HSE06 gives In2Ti2O7 (No. 12) (-3% (001) biaxial strain) a minimum optical phonon frequency ω_min at the Γ point (imaginary modes negative) of 94.68 cm-1.

MVS predicts that RbCaAuS2 (No. 67) has a theoretical direct band gap of 3.108 eV.

PET-MAD-S 1.6 (machine-learned potential) predicts that In4Al3P4Bi3 (No. 160) has a stiffness matrix element C44 of 22.19 GPa, a ν (Hill average) of 0.297, a longitudinal sound velocity vl (polycrystalline) of 4.019 km/s, an isotropic aggregate VS of 2.159 km/s and a Debye characteristic temperature from elastic data of 235.8 K.

HSE06 predicts that RbBe2F5 (C2) has a theoretical band-gap energy of 9.31 eV.

LDA predicts that ScPS4 (P-1) has a formation energy from the elements of -1.12 eV atom⁻¹.

r2SCAN predicts that Cs2NaTaSe4 (No. 121) has a conduction-band effective mass of 0.79 mₑ.

rVV10 gives 3R-NbS2 (sheared by +1.5% between the [11-20] and [1-100] axes) a theoretical band-gap energy of 0.00 eV. When unstrained NbS2 (2H, P63/mmc) is measured, the band gap is 0 eV (a metal, no gap).

LDA gives In2PdClBr3 (No. 38) a theoretical band-gap energy of 0.00 eV.

r2SCAN gives chalcopyrite CdGeAs2 (I-42d) a minimum optical phonon frequency ω_min at the Γ point (imaginary modes negative) of 46.66 cm-1, an orientation-averaged phonon thermal conductivity at 300 K of 7.480 W/m-K, a lattice thermal conductivity κ⊥ (normal to c) at 300 K of 7.399 W/m-K, a c-axis κ_lat at 300 K of 7.642 W/m-K and an orientation-averaged phonon thermal conductivity at 300 K for isotopically pure material of 7.573 W/m-K. Measurements on it find a thermal conductivity of 4.8 W/(m K) (chalcopyrite, 300 K) and a thermal conductivity of 4.18 W/(m K) (single crystal, in the basal plane).

PBEsol gives IrPtCu2 (No. 99) an average DOS within approximately ±0.2 eV of the Fermi level of 0.984 states/eV per atom, a mean Fermi velocity ⟨vF⟩ of 3.219 10⁵ m/s, a VRH shear modulus G of 92.10 GPa, a Young's modulus E in the Hill approximation of 244.4 GPa, a stiffness matrix element C11 of 392.8 GPa and a stiffness matrix element C12 of 153.9 GPa.

AM05 predicts that YInSc2Te2 (No. 99) has an average DOS within approximately ±0.4 eV of the Fermi level of 0.881 states/eV per atom.

r2SCAN predicts that SrN2 (No. 15) (remark: without LO-TO splitting) has a highest optical phonon frequency at Γ of 1594 cm-1.

HSEsol predicts that Ga4AlPAs4 (No. 160) (-2.25% (0001) biaxial strain) has a theoretical band-gap energy of 1.67 eV.

r2SCAN predicts that TaNbTi (No. 74) has a volume of 17.7 Å³/atom.

LDA gives PoCl (No. 12) (+2.25% (001) biaxial strain) (remark: doubtful: it relaxed to a cell whose proportions differ from the given one's by over 8%) a minimum optical phonon frequency ω_min at the Γ point (imaginary modes negative) of 33.33 cm-1.

HSEsol gives NaLiS (No. 216) a theoretical band-gap energy of 4.06 eV.